r²SCAN gives Y2Rh4GaGe3 (P-4m2) a bulk modulus of 151 GPa. r²SCAN gives Al1 Ba1 Ga1 Sr1 (Amm2) a bulk modulus of 25 GPa.